DFT results

MACE-MPA-0 (machine-learned potential) gives Ba2Pd6GaAs (R-3m) (-1.5% uniaxial strain along [0001], other dimensions held) an E_strain of 1.277 meV atom⁻¹ and an axial stress under uniaxial loading (tensile positive) of -1.222 GPa.
DFT-PBEsol gives Cd3ZnSe2Te2 (R3m) a B_0 of 49 GPa.
rSCAN predicts that NbRh2Zn (I4/mmm, #139) has a density of electronic states g(E) within roughly 0.2 eV on either side of the Fermi level of 0.366 states/eV per atom and a Fermi velocity averaged over the Fermi surface of 5.804 10⁵ m/s.
DFT-PBEsol gives δ-Pd2Al3 (P-3m1, #164) (+2% uniaxial deformation along [1-100]) a cell volume per atom of 15.9 A^3/atom.
PET-OMAD-S (machine-learned potential) predicts that In5BP6 (C2/m, #12) (external pressure of 15 GPa) has a cell volume per atom of 16.4 A^3/atom.
PET-OMAD-S+D3(BJ) (machine-learned potential) gives AlPGeS (P3m1) a ΔH_f of -0.47 eV atom⁻¹.
DFT (r2SCAN) predicts that CaSc2Pt3 (P4/mmm) (+1.5% uniaxial strain along [001]) has a unit-cell edge length a of 3.304 angstrom, a length of lattice vector c of 10.45 angstrom, a mass per unit volume of 10.41 g cm⁻³, an average nearest-neighbour interatomic distance of 2.841 angstrom, a minimum first-shell distance around Pt of 2.761 angstrom and a longest Pt–X distance (X = first-shell neighbor) of 3.304 angstrom.
DFT (LDA) predicts that Hf3Te2 (I4/mmm) (+1.5% uniaxial strain along [100]) has a calculated electronic band gap of 0.00 eV.
DFT (LDA) gives AgAuGa2Te8 (P-1, #2) a density of electronic states g(E) within roughly 0.4 eV on either side of the Fermi level of 0.461 states/eV per atom.
DFT (r2SCAN) predicts that PrAg3Sb2 (P-3m1, #164) has a magnetic moment per atom of 0.37 μ_B/atom.
GLLB-SC predicts that GaBPAs (R3m) (-1.2% biaxial strain in the (0001) plane) has a calculated electronic band gap of 1.00 eV.
r²SCANh gives Hg2ZnSeTe2 (P3m1, #156) a calculated electronic band gap of 0.16 eV.
DFT-PBEsol predicts that Ag3AuC4N4S4 (P1, #1) has a ΔH_f of 0.27 eV atom⁻¹.
AM05 gives Rh2MnIn (P4/mmm, #123) (↑↑↓ spin order) a magnetic moment per atom of 0.38 μ_B/atom.
DFT-PBEsol gives Y2VAsO8 (I-4, #82) an optical transition energy (median) of 7.623 eV.
TPSS gives HfZrMoTe6 (P3m1, #156) (remark: doubtful: it includes the strain energy of another functional's geometry) a ΔH_f of -0.56 eV atom⁻¹.
DFT-PBEsol predicts that Na4AlGa3O8 (P1, #1) (constrained to the Cu4AlGa3O8 lattice) has an effective mass of electrons of 0.38 m0.
DFT (r2SCAN) gives V3Mo2Cr4 (P-3m1, #164) (external pressure of 10 GPa) a volumetric strain of -3.606 %.
GLLB-SC gives Pb2Ti4O9F2 (C2/m, #12) (biaxially strained by -2% in the (010) plane) a directional harmonic mean hole mass ⟨1/m_h*⟩⁻¹ of 1.803 m0.
LAK predicts that RaMnTeO6 (P312, #149) (external pressure of 6 GPa) has a largest single-site spin moment (m_max) of 2.853 μB.
rVV10 predicts that C4I2F6Te (C2/c, #15) has a ΔH_f of -0.79 eV atom⁻¹.
DFT-PBEsol predicts that SrMnIn3 (Pm-3m, #221) (+2% uniaxial deformation along [001]) has a cell volume per atom of 26.2 A^3/atom.
HSE06+D3(BJ) predicts that ZnAl2GeO6 (P-3m1) has a calculated electronic band gap of 0.21 eV.
DFT-PBEsol predicts that Cu3As2O8 (P-1) (-2.25% uniaxial strain along [100]) (remark: not the ground state) has a density of electronic states g(E) within roughly 0.4 eV on either side of the Fermi level of 0.273 states/eV per atom, a spin polarisation near the Fermi level of 11.83 %, a largest single-site spin moment (m_max) of 0.521 μB, an E_strain of 1.445 meV atom⁻¹ and an axial stress under uniaxial loading (tensile positive) of -1.633 GPa.